Computed values

DD-PBE0 on HSE06 geometries run on monoclinic zirconium dioxide (P21/c), (Sr_Zr–Nb_Zr) defect complex, charge -2, spin 1/2, about C1 symmetry, nucleus: O with 1 Nb at 1.94 Å, 1 Zr at 1.99 Å and 1 Sr at 2.29 Å, 1.94 Å from the atom with the most spin finished: isotropic ¹⁷O hyperfine coupling a = 2.28 MHz, axial ¹⁷O hyperfine coupling b (A∥ = a + 2b) = -1.89 MHz, quadrupole coupling eQVzz/h of ¹⁷O = 2.38 MHz, net spin on the atom (in its Voronoi cell) = 0.008 electrons
DD-PBE0 on HSE06 geometries run on monoclinic HfO2 (P21/c), Ba on Hf's site next to Nb on Hf's site, charge -2, spin 1/2, about C1 symmetry, nucleus: O with 1 Nb at 1.92 Å, 1 Hf at 1.98 Å and 1 Ba at 2.37 Å, 1.92 Å from the atom with the most spin finished: isotropic ¹⁷O hyperfine coupling a = 2.60 MHz, axial ¹⁷O hyperfine coupling b (A∥ = a + 2b) = -1.48 MHz, quadrupole coupling eQVzz/h of ¹⁷O = 2.74 MHz, net spin on the atom (in its Voronoi cell) = 0.006 electrons
r2SCAN on HSE06 geometries run on theta-aluminum oxide, (H_i–Si_Al) defect complex, charge +1, spin 1/2, on the Al site with 4 O at a mean 1.77 Å, about C1 symmetry, nucleus: O with 1 Si at 1.70 Å and 3 Al at 2.01 to 2.13 Å, 2.15 Å from the atom with the most spin (remark: this charge is never the stable one; in a test radical the isotropic part was over 25% off the all-electron value) finished: isotropic ¹⁷O hyperfine coupling a = -40.4 MHz, axial ¹⁷O hyperfine coupling b (A∥ = a + 2b) = -8.32 MHz
hybrid DFT (HSE06) run on HZO (Pc), (La_Hf–C_O) defect complex, polar orthorhombic phase, Hf and Zr in alternate (001) planes, charge 0, spin 1/2, on the O site with 2 Hf and 2 Zr at a mean 2.19 Å, about C1 symmetry, nucleus: O with 1 C at 1.40 Å, 1 Hf at 2.30 Å and 2 Zr at 2.30 Å, 1.4 Å from the atom with the most spin (remark: this charge is never the stable one) finished: isotropic ¹⁷O hyperfine coupling a = -15.0 MHz, axial ¹⁷O hyperfine coupling b (A∥ = a + 2b) = -22.7 MHz, quadrupole coupling eQVzz/h of ¹⁷O = -7.03 MHz, field-gradient asymmetry η = 0.39, net spin on the atom (in its Voronoi cell) = 0.133 electrons, net s spin on the atom (in its PAW sphere) = 0.002 electrons